Formula & Space group & System & Method & Remark & Result \\
\hline
PtCoSi2 & Pmn21 & - & MACE-MPA-0 (machine-learned potential) & - & formation energy -0.6 eV/atom \\
SnGeRhVTe6 & - & sheet, +2.4% biaxial strain in its plane & HSE & doubtful & electron affinity 4.3 eV \\